Calculated properties

wurtzite AlN, oxygen in an interstitial position, total magnetic moment 1 μB for q = -1 and 0 μB for q = -2, metastable configuration at q = -1 | DFT-HSE06 (remark: one charge is never the lowest (negative U)) | charge-state transition level (-1/-2) referenced to the VBM: 2.37 eV | charge-state transition level (-1/-2) under the CBM: 3.22 eV
diamond cubic Si, aluminum–chromium defect pair (Al<sub>Si</sub>–Cr<sub>i</sub>), spin state with total moment 4 μB for defect charge +1 and 5 μB for defect charge 0 | DFT-HSE06 | charge-state transition level (+1/0) referenced to the VBM: 0.28 eV | charge-state transition level (+1/0) under the CBM: 0.86 eV
InAl3P4 (space group P-43m), Zn on Al's site, an ordered alloy | r2SCAN with HSE06 band edges (remark: may be too deep; a charge may not be stable; the host's gap may be too narrow; only probably shallow; this method missed its lab check) | charge-state transition level (0/-1) referenced to the VBM: 0.20 eV | charge-state transition level (0/-1) under the CBM: 2.20 eV
cubic Sc<sub>2</sub>O<sub>3</sub>, boron atom occupying an oxygen lattice site | DD-RSH-CAM (remark: the host's gap may be too wide) | charge-state transition level (+2/0) referenced to the VBM: 5.24 eV | charge-state transition level (+2/0) under the CBM: 2.04 eV
4H-SiC, chlorine–vacancy defect pair (Cl<sub>C</sub>–Vac<sub>Si</sub>), on a hexagonal C lattice site and a quasi-cubic Si lattice site, total spin moment 1 μB in the 0 charge state and 0 μB in the -1 charge state | DFT-HSE06 | charge-state transition level (0/-1) referenced to the VBM: 1.91 eV | charge-state transition level (0/-1) under the CBM: 1.23 eV
zinc-blende AlAs, aluminum vacancy defect, spin state with total moment 3 μB for defect charge 0 and 2 μB for defect charge -1 | DFT-r2SCAN (remark: the spin is unsure; this method missed its lab check) | charge-state transition level (0/-1) referenced to the VBM: 0.56 eV | charge-state transition level (0/-1) under the CBM: 1.25 eV
baddeleyite (ZrO<sub>2</sub>), germanium–niobium defect pair (Ge<sub>Zr</sub>–Nb<sub>Zr</sub>), ground-state structure at each charge state q | DFT-r2SCAN (remark: its two charges lie on unlike sites or axes; not checked against measurements) | charge-state transition level (-1/-2) referenced to the VBM: 3.57 eV | d(E<sub>T</sub> − E<sub>V</sub>)/dp, -1/-2 level: 23 meV/GPa | rate of change with pressure of E<sub>C</sub> − E<sub>T</sub> for the (-1/-2) level: -22 meV/GPa
YAG (Y3Al5O12) (space group Ia-3d), interstitial Cl | r2SCAN with HSE06 band edges (remark: a lower state may be missing; an unsure finite-size correction; a charge may not be stable; the host's gap may be too narrow; the guest may have taken a host atom's site) | charge-state transition level (+3/+2) referenced to the VBM: 0.99 eV | charge-state transition level (+3/+2) under the CBM: 5.26 eV
ordered Mg<sub>0.75</sub>Cd<sub>0.25</sub>Te (space group P-43m), nitrogen in an interstitial position, alloy with ordered site occupancies | DFT-HSE06 (remark: a lower state may be missing; spin-orbit coupling matters here, and is left out; a charge may not be stable; the host's gap may be too narrow; this method missed its lab check) | charge-state transition level (+2/+1) referenced to the VBM: 0.14 eV | charge-state transition level (+2/+1) under the CBM: 2.62 eV | charge-state transition level (-1/-3) referenced to the VBM: 2.65 eV | charge-state transition level (-1/-3) under the CBM: 0.10 eV
ordered Hf<sub>0.5</sub>Zr<sub>0.5</sub>O<sub>2</sub> (space group P2<sub>1</sub>), rhodium atom occupying a zirconium lattice site, alloy with ordered site occupancies | DFT-HSE06 (remark: less sure for a partly filled d or f shell; a charge may not be stable; the host's gap may be too narrow) | charge-state transition level (+2/+1) referenced to the VBM: 0.44 eV | charge-state transition level (+2/+1) under the CBM: 5.29 eV
zinc-blende GaAs (space group F-43m), Be on Ga's site next to a vacancy of As, net spin 0 μB at charge 0 and 1 μB at charge -1, in a metastable form at charge 0 | DFT-r2SCAN (remark: one charge is never the lowest (negative U); this method missed its lab check) | charge-state transition level (0/-1) referenced to the VBM: 0.83 eV | charge-state transition level (0/-1) under the CBM: 0.13 eV
quartz (SiO<sub>2</sub>) (space group P3<sub>2</sub>21), aluminum–fluorine defect pair (Al<sub>Si</sub>–F<sub>i</sub>), spin state with total moment 1 μB for defect charge -1 and 0 μB for defect charge -2 | DFT-HSE06 (remark: it has rearranged away from the named sites; the pair isn't bound at some charges) | charge-state transition level (-1/-2) referenced to the VBM: 3.54 eV | charge-state transition level (-1/-2) under the CBM: 4.28 eV
Ag atom inserted into amorphous Zn<sub>2</sub>SiO<sub>4</sub>, averaged over cells with only the lowest-energy site of each counted | HSE06 on r2SCAN geometries (remark: not checked against measurements; a learned potential made the glass) | charge-state transition level (+2/+1) referenced to the VBM: 0.40 eV
B-Nb<sub>2</sub>O<sub>5</sub>, indium atom occupying a niobium lattice site | r2SCAN with HSE06 band edges (remark: the host's gap is unsure; the carriers probably lie mostly on the host's atoms) | charge-state transition level (0/-2) referenced to the VBM: 1.32 eV | charge-state transition level (0/-2) under the CBM: 2.74 eV
beta-Si<sub>3</sub>N<sub>4</sub>, titanium–hydrogen defect pair (Ti<sub>Si</sub>–H<sub>i</sub>), total magnetic moment 1 μB for q = 0 and 0 μB for q = -1, metastable configuration at q = -1 | DFT-HSE06 (remark: a lower electronic state was found) | charge-state transition level (0/-1) referenced to the VBM: 4.94 eV | charge-state transition level (0/-1) under the CBM: 0.82 eV
extra Al atom on the surface of free-standing puckered monolayer SnS | r2SCAN+rVV10 (remark: the same atoms are lower as another defect; an unsure charge correction; such values missed their lab check) | charge-state transition level (-1/-2) referenced to the VBM: 2.23 eV | charge-state transition level (-1/-2) under the CBM: -0.36 eV | CTL (-1/-2) w.r.t. vacuum: -2.72 eV
an extra Ta atom in hydrogenated amorphous silicon carbonitride (SiCN:H) with 39% H, mean over cells' lowest sites | PBEsol on r2SCAN geometries (remark: not checked against measurements; the glass is a bond-switching model; this method may prefer other sites) | charge-state transition level (+2/+1) referenced to the VBM: 0.12 eV | charge-state transition level (+1/0) referenced to the VBM: 1.89 eV
added W atom in organosilicate glass (SiCOH), methyl-to-silicon ratio 2:3, averaged over cells with only the lowest-energy site of each counted | DFT-r2SCAN (remark: not checked against measurements; the glass is a bond-switching model) | charge-state transition level (+2/+1) referenced to the VBM: 1.31 eV | charge-state transition level (+1/0) referenced to the VBM: 2.60 eV
α-quartz GeO<sub>2</sub>, yttrium atom occupying a germanium lattice site, spin state with total moment 1 μB for defect charge +2 and 2 μB for defect charge +1 | DFT-HSE06 (remark: it has rearranged away from the named sites; the same atoms are lower as another defect; the spin is unsure; may be a broken-symmetry spin state) | charge-state transition level (+2/+1) referenced to the VBM: 0.55 eV | charge-state transition level (+2/+1) under the CBM: 5.03 eV
α-Al<sub>2</sub>O<sub>3</sub>, silver atom occupying an aluminum lattice site, spin state with total moment 0 μB for defect charge +2 and 1 μB for defect charge +1 | HISS (remark: this method missed its lab check) | charge-state transition level (+2/+1) referenced to the VBM: 1.07 eV | charge-state transition level (+2/+1) under the CBM: 8.38 eV
A-La<sub>2</sub>O<sub>3</sub>, cobalt atom occupying a lanthanum lattice site, spin state with total moment 5 μB for defect charge +3 and 6 μB for defect charge +2 | DFT-HSE06 (remark: the same atoms are lower as another defect; may be a broken-symmetry spin state; the spin is unsure; the host itself traps this carrier about as well) | charge-state transition level (+3/+2) referenced to the VBM: 0.49 eV | charge-state transition level (+3/+2) under the CBM: 4.75 eV
wurtzite GaN, cadmium–cadmium defect pair (Cd<sub>Ga</sub>–Cd<sub>Ga</sub>), ground-state structure at each charge state q | DD-r2SCAN (remark: not checked against measurements) | charge-state transition level (0/-1) referenced to the VBM: 0.67 eV | d(E<sub>T</sub> − E<sub>V</sub>)/dp, 0/-1 level: 1 meV/GPa | rate of change with pressure of E<sub>C</sub> − E<sub>T</sub> for the (0/-1) level: 36 meV/GPa
monoclinic HfO2 (space group P21/c), Ti on Hf's site next to interstitial H, net spin 0 μB at charge -1 and 1 μB at charge -2, in a metastable form at charge -2 | HISS (remark: one charge is never the lowest (negative U); the pair isn't bound at some charges; this method missed its lab check) | charge-state transition level (-1/-2) referenced to the VBM: 4.67 eV | charge-state transition level (-1/-2) under the CBM: 1.91 eV
rutile TiO2 (space group P42/mnm), Tc on Ti's site, net spin 2 μB at charge +1 and 3 μB at charge 0 | DD-r2SCAN (remark: depends on the cell's size) | charge-state transition level (+1/0) referenced to the VBM: 1.43 eV | charge-state transition level (+1/0) under the CBM: 2.05 eV
In atom inserted into amorphous La<sub>2</sub>O<sub>3</sub>, averaged over cells with only the lowest-energy site of each counted | HSE06 on r2SCAN geometries (remark: not checked against measurements; a learned potential made the glass; this method may prefer other sites) | charge-state transition level (+3/+1) referenced to the VBM: 2.30 eV
Mo atom inserted into amorphous Ge<sub>2</sub>As<sub>3</sub>Se<sub>5</sub>, averaged over cells with only the lowest-energy site of each counted | DD-PBE0 on r2SCAN geometries (remark: not checked against measurements; a learned potential made the glass; the guest binds to a flaw of the glass in some cells) | charge-state transition level (+3/+1) referenced to the VBM: 0.36 eV | charge-state transition level (+1/0) referenced to the VBM: 0.36 eV
zinc-blende CdTe (space group F-43m), Hf on Cd's site | r2SCAN+rVV10 with HSE06 band edges + a polaron self-interaction correction (remark: spin-orbit coupling matters here, and is left out; less sure for a partly filled d or f shell) | charge-state transition level (+2/+1) referenced to the VBM: 1.19 eV | charge-state transition level (+2/+1) under the CBM: 0.38 eV
rhombohedral perovskite LaAlO<sub>3</sub>, silicon atom occupying a lanthanum lattice site | G0W0@r2SCAN + r2SCAN relaxation energies (remark: r2SCAN misplaces the host's 4f levels; the host's gap may be too narrow; not converged with the cell's size; not checked against measurements) | charge-state transition level (+1/-1) referenced to the VBM: 3.75 eV
interstitial Sc in p-OSG (SiCOH), CH3/Si = 2/3, averaged over cells with only the lowest-energy site of each counted | PBEsol on r2SCAN geometries (remark: not checked against measurements; the glass is a bond-switching model) | charge-state transition level (+2/+1) referenced to the VBM: 1.23 eV | charge-state transition level (+1/0) referenced to the VBM: 4.39 eV
zinc-blende InP, tungsten atom occupying an indium lattice site, spin state with total moment 2 μB for defect charge +1 and 1 μB for defect charge 0 | DFT-r2SCAN (remark: this method missed its lab check) | charge-state transition level (+1/0) referenced to the VBM: 0.98 eV | charge-state transition level (+1/0) under the CBM: 0.05 eV
Ge-I, gallium–indium defect pair (Ga<sub>Ge</sub>–In<sub>Ge</sub>), spin state with total moment 0 μB for defect charge 0 and 1 μB for defect charge -1 | DD-r2SCAN (remark: the pair isn't bound at some charges) | charge-state transition level (0/-1) referenced to the VBM: 0.09 eV | charge-state transition level (0/-1) under the CBM: 0.62 eV
ordered AlSb<sub>0.125</sub>As<sub>0.875</sub> (space group F-43m), ruthenium atom occupying an aluminum lattice site, site 16e of an ordered alloy, neighbours 3×As and 1×Sb, ⟨d⟩ = 2.49 Å | r2SCAN with HSE06 band edges (remark: less sure for a partly filled d or f shell) | charge-state transition level (+1/0) referenced to the VBM: 0.90 eV | charge-state transition level (+1/0) under the CBM: 0.76 eV | charge-state transition level (0/-1) referenced to the VBM: 1.43 eV | charge-state transition level (0/-1) under the CBM: 0.23 eV